First-principles data

According to r²SCAN+rVV10, Nb4SiTe4 (space group Pbam) (at 300 K) has a size of cubic forces relative to harmonic forces in per cent for classical thermal motion of 15, a four-phonon scattering as a percentage of all scattering of heat-carrying phonons of 4 and a wave-like tunneling share of κL in percent of 1.
At the DFT-r2SCAN level, rhombohedral LaAlO3 (T = 600 K) shows a size of cubic forces relative to harmonic forces in per cent for classical thermal motion of 16, a four-phonon scattering as a percentage of all scattering of heat-carrying phonons of 16 and a wave-like tunneling share of κL in percent of 18.
At the DFT-r2SCAN level, Zr3GeO8 (space group I-42m) (T = 300 K) shows a size of cubic forces relative to harmonic forces in per cent for classical thermal motion of 13, a four-phonon scattering as a percentage of all scattering of heat-carrying phonons of 8 and a wave-like tunneling share of κL in percent of 11.
At the DFT-r2SCAN level, MgZrPt2Bi2 (space group I-42d) (T = 300 K) shows a size of cubic forces relative to harmonic forces in per cent for classical thermal motion of 16, a four-phonon scattering as a percentage of all scattering of heat-carrying phonons of 8 and a wave-like tunneling share of κL in percent of 2.
At the DFT-r2SCAN level, GeSi7O16 (space group P3121) (at 600 K) shows a size of cubic forces relative to harmonic forces in per cent for classical thermal motion of 18 and a four-phonon scattering as a percentage of all scattering of heat-carrying phonons of 45.
At the r²SCAN+U level, Ni4TiGeO8 (space group F-43m) (T = 600 K) shows a size of cubic forces relative to harmonic forces in per cent for classical thermal motion of 23, a four-phonon scattering as a percentage of all scattering of heat-carrying phonons of 7 and a wave-like tunneling share of κL in percent of 6.
At the DFT-r2SCAN level, YBi2O4I (space group P4/mmm) (at 300 K) shows a size of cubic forces relative to harmonic forces in per cent for classical thermal motion of 15, a four-phonon scattering as a percentage of all scattering of heat-carrying phonons of 14 and a wave-like tunneling share of κL in percent of 4.
At the r²SCAN+rVV10 level, SmOBr (space group P4/nmm) (T = 600 K) shows a size of cubic forces relative to harmonic forces in per cent for classical thermal motion of 20, a four-phonon scattering as a percentage of all scattering of heat-carrying phonons of 14 and a wave-like tunneling share of κL in percent of 5.
At the r²SCAN+U level, glaucochroite (CaMnSiO4) (T = 300 K) shows a size of cubic forces relative to harmonic forces in per cent for classical thermal motion of 14, a four-phonon scattering as a percentage of all scattering of heat-carrying phonons of 6 and a wave-like tunneling share of κL in percent of 9.
At the DFT-r2SCAN level, Cr2VS4 (space group Cm) (at 300 K) shows a size of cubic forces relative to harmonic forces in per cent for classical thermal motion of 17, a four-phonon scattering as a percentage of all scattering of heat-carrying phonons of 3 and a wave-like tunneling share of κL in percent of 1.
According to DFT-r2SCAN, BaZn3(BO3)2F2 (space group P-3) (T = 600 K) has a size of cubic forces relative to harmonic forces in per cent for classical thermal motion of 23, a four-phonon scattering as a percentage of all scattering of heat-carrying phonons of 17 and a wave-like tunneling share of κL in percent of 37.
According to DFT-r2SCAN, cubic TaC (T = 600 K) has a size of cubic forces relative to harmonic forces in per cent for classical thermal motion of 17, a four-phonon scattering as a percentage of all scattering of heat-carrying phonons of 66 and a wave-like tunneling share of κL in percent of 0.00.
At the DFT-r2SCAN level, HoBi2O4I (space group P4/mmm) (T = 600 K) shows a size of cubic forces relative to harmonic forces in per cent for classical thermal motion of 22, a four-phonon scattering as a percentage of all scattering of heat-carrying phonons of 19 and a wave-like tunneling share of κL in percent of 12.
According to DFT-r2SCAN, ordered Hf0.125Ti0.875N (space group Fm-3m) (T = 300 K) has a size of cubic forces relative to harmonic forces in per cent for classical thermal motion of 14 and a four-phonon scattering as a percentage of all scattering of heat-carrying phonons of 11.
At the DFT-r2SCAN level, orthorhombic Sr2Si (T = 600 K) shows a size of cubic forces relative to harmonic forces in per cent for classical thermal motion of 26, a four-phonon scattering as a percentage of all scattering of heat-carrying phonons of 16 and a wave-like tunneling share of κL in percent of 22.
At the DFT-r2SCAN level, InGa2N3 (space group Cmc21) (T = 600 K) shows a size of cubic forces relative to harmonic forces in per cent for classical thermal motion of 21, a four-phonon scattering as a percentage of all scattering of heat-carrying phonons of 8 and a wave-like tunneling share of κL in percent of 1.
At the r²SCAN+rVV10 level, ZnGa2Te2Se2 (space group P1) (T = 300 K) shows a size of cubic forces relative to harmonic forces in per cent for classical thermal motion of 18, a four-phonon scattering as a percentage of all scattering of heat-carrying phonons of 8 and a wave-like tunneling share of κL in percent of 1.
According to DFT-r2SCAN, BaCr4S7 (space group P21/c) (T = 600 K) has a size of cubic forces relative to harmonic forces in per cent for classical thermal motion of 24, a four-phonon scattering as a percentage of all scattering of heat-carrying phonons of 23 and a wave-like tunneling share of κL in percent of 43.
According to DFT-r2SCAN, CaFeOSe (space group Pnma) (T = 300 K) has a size of cubic forces relative to harmonic forces in per cent for classical thermal motion of 22, a four-phonon scattering as a percentage of all scattering of heat-carrying phonons of 9 and a wave-like tunneling share of κL in percent of 4.
At the DFT-r2SCAN level, LaAl3(BO3)4 (space group R32) (T = 300 K) shows a size of cubic forces relative to harmonic forces in per cent for classical thermal motion of 12, a four-phonon scattering as a percentage of all scattering of heat-carrying phonons of 7 and a wave-like tunneling share of κL in percent of 6.
At the DFT-r2SCAN level, AgRu(PO4)2 (space group C2/m) (T = 600 K) shows a size of cubic forces relative to harmonic forces in per cent for classical thermal motion of 20, a four-phonon scattering as a percentage of all scattering of heat-carrying phonons of 35 and a wave-like tunneling share of κL in percent of 32.
At the DFT-r2SCAN level, orthorhombic BaSi2 (T = 300 K) shows a size of cubic forces relative to harmonic forces in per cent for classical thermal motion of 20, a four-phonon scattering as a percentage of all scattering of heat-carrying phonons of 5 and a wave-like tunneling share of κL in percent of 7.
At the r²SCAN+rVV10 level, Fr2Ag2ZrSe4 (space group C222) (T = 300 K) shows a size of cubic forces relative to harmonic forces in per cent for classical thermal motion of 21, a four-phonon scattering as a percentage of all scattering of heat-carrying phonons of 17 and a wave-like tunneling share of κL in percent of 9.
At the DFT-r2SCAN level, AgCuGa2O4 (space group P-6m2) (T = 600 K) shows a size of cubic forces relative to harmonic forces in per cent for classical thermal motion of 23, a four-phonon scattering as a percentage of all scattering of heat-carrying phonons of 15 and a wave-like tunneling share of κL in percent of 5.